Calculated properties

- IrAl3 (#194), vacant Al site adjacent to an O interstitial (Vac_Al–O_i), vacancy on the 4f Al site: RPBE + defect scattering theory (remark: not checked against measurements; the lattice has imaginary phonons in one or more functionals; may not be converged with the cell's size; a host atom left its site as it relaxed) isotropic average of the dilute-limit defect resistivity per at.% 54.3 μΩ cm per at.%
- TiSi (#62), vacant Ti site adjacent to an O interstitial (Vac_Ti–O_i): r²SCAN + defect scattering theory (remark: not checked against measurements; only the initial slope, as a whole at.% may add far less) isotropic average of the dilute-limit defect resistivity per at.% 117 μΩ cm per at.%, a-axis residual resistivity per atomic percent in the dilute limit 121 μΩ cm per at.%, b-axis residual resistivity per atomic percent in the dilute limit 112 μΩ cm per at.%, residual resistivity increase per at.% of defects along [001], dilute limit 117 μΩ cm per at.%
- AlZr3 (#221), vacant Zr site adjacent to a C interstitial (Vac_Zr–C_i): RPBE + defect scattering theory (remark: not checked against measurements; probably only metastable against splitting into two defects) dρ_0/dc (c → 0) 51.4 μΩ cm per at.%
- NiAl3 (#62), vacant Al site adjacent to an O interstitial (Vac_Al–O_i), vacancy on the 4c Al site: PBEsol + defect scattering theory (remark: not checked against measurements) isotropic average of the dilute-limit defect resistivity per at.% 44.4 μΩ cm per at.%
- Al3Zr (Pm-3m), interstitial C next to a vacancy of Al: LAK + defect scattering theory (remark: not checked against measurements) dρ_0/dc (c → 0) 13.4 μΩ cm per at.%
- AlHf (#63), vacant Al site adjacent to a C interstitial (Vac_Al–C_i), in a hole beside the vacant site: PBEsol + defect scattering theory (remark: not checked against measurements) isotropic average of the dilute-limit defect resistivity per at.% 32.6 μΩ cm per at.%
- Ti5Si3 (P63/mcm), C on Si's site near Si on Ti's site, replacing one 4d Ti atom: RPBE + defect scattering theory (remark: not checked against measurements; only the initial slope, as a whole at.% may add far less; probably only metastable against splitting into two defects) isotropic average of the dilute-limit defect resistivity per at.% 113 μΩ cm per at.%
- NiSi (#62), additional atom of sulfur, having taken the site of one Ni, which it pushed off: r²SCAN + defect scattering theory (remark: not checked against measurements; a host atom left its site as it relaxed; another form may be the real one; another form has nearly the same energy) isotropic average of the dilute-limit defect resistivity per at.% 36.2 μΩ cm per at.%, a-axis residual resistivity per atomic percent in the dilute limit 31.1 μΩ cm per at.%, b-axis residual resistivity per atomic percent in the dilute limit 33.6 μΩ cm per at.%, residual resistivity increase per at.% of defects along [001], dilute limit 44.0 μΩ cm per at.%
- CoSi2 (#225), vacant Co site adjacent to a Mo interstitial (Vac_Co–Mo_i), in a hole beside the vacant site: r²SCAN + defect scattering theory (remark: not checked against measurements) dρ_0/dc (c → 0) 24.0 μΩ cm per at.%